Calculated properties

Crystal	Case	Functional	Remark	Result
a-SiO₂ terminated by OH at an areal density of 4.1 nm⁻²	band of the Si-O stretch of OH bonded to Si (mixed with the motion of the slab's own bonds; the higher in wavenumber of 2 such; 2 modes per cell) at the reacting site after the step O-H* + SiMe3(NMe2) → O-SiMe2(NMe2)* + CH4, A_cell = 1.5 nm²	r²SCAN+rVV10	one small patch, and a learned potential made the glass; noisy force constants; the product may have lower forms	Cartesian force constant between the bond's two atoms (along the bond) 29.8 eV/Å²; share of the named motion in the band 68 %
gaseous ScMe3	name: trimethylscandium	ωB97M-V//ωB97X-D3(BJ)	-	C 2p share of the orbital emptied by vertical ionization 76 %; Sc 3d share of the orbital emptied by vertical ionization 11 %; C 2s share of the orbital emptied by vertical ionization 5 %; root-mean-square radius of the orbital emptied by vertical ionization 2.0 Å
MoF adsorbed on Si-terminated t-MoSi₂(112)	-	optB88-vdW//rev-vdW-DF2	the same calculation in rev-vdW-DF2 missed its lab check; some starts fell apart, so it may be short-lived	formation energy (against Mo(s), HF(g) and H2(g)) -1.17 eV
a-HfO₂ with an OH site density of 6.7 sites/nm²	inhibitor layer of acetic acid (bound by AcOH + OH* → C2H3O2* + H2O), slab cell with a surface area of 1.19 nm²	rev-vdW-DF2//r²SCAN+rVV10	r2SCAN+rVV10 missed its lab check on layers' densities and losses; one patch of a glass that a learned potential made	saturation coverage (until sites run out or further molecules gain over 1.0 eV less than the first) 6.7 molecules per nm²
CH₂CHC + O → CHCHC + OH reaction with all species adsorbed on Ir(111)	-	harmonic transition-state theory on rev-vdW-DF2	this method missed its lab check on barriers	log10 of the forward rate constant in s⁻¹ (200 °C, per site at unit coverages) -0.3; log10 of the forward rate constant in s⁻¹ (300 °C, per site at unit coverages) 2.1; log10 of the forward rate constant in s⁻¹ (400 °C, per site at unit coverages) 3.7; log10 of the backward rate constant in s⁻¹ (300 °C, per site at unit coverages) 4.9
an adatom of Sb on free-standing monolayer 1T-PtS2	-	dielectric-dependent range-separated hybrid r²SCAN	such values missed their lab check	transition level above valence band (+1/0) 1.16 eV; transition level below conduction band (+1/0) 2.00 eV; transition level relative to the vacuum level (+1/0) -6.10 eV; transition level above valence band (0/-1) 1.85 eV; transition level below conduction band (0/-1) 1.31 eV; transition level relative to the vacuum level (0/-1) -5.42 eV
bixbyite In₂O₃	C substitutional on O (CO), most stable configuration of each charge state	HSE06	not checked against measurements	change in formation energy at a hydrostatic volume change of -1.5% (charge +2, Fermi level at the valence band top) 217 meV; change in formation energy at a hydrostatic volume change of +1.5% (charge +2, Fermi level at the valence band top) -228 meV; change in formation energy at -2% biaxial strain in the (001) plane in the most favourable orientation (charge +2, Fermi level at the valence band top) 173 meV; change in formation energy at +2% biaxial strain in the (001) plane in the most favourable orientation (charge +2, Fermi level at the valence band top) -439 meV; change in formation energy at -1% strain under uniaxial stress along [110] in the most favourable orientation (charge +2, Fermi level at the valence band top) -16 meV; change in formation energy at +1% strain under uniaxial stress along [110] in the most favourable orientation (charge +2, Fermi level at the valence band top) -90 meV
antipolar orthorhombic (Pbca) HfO₂ doped with 3.12 cat.% Ba, charge-compensated by oxygen vacancies on 1.56% of the O sites	film constrained in plane to the (001) net of the polar phase, biaxially strained by -3%, own lowest-energy orientation, alloy modeled by one Hf₃₁BaO₆₃ SQS	r²SCAN+rVV10	not checked against measurements	energy relative to the polar Pca21 film -93.0 meV per formula unit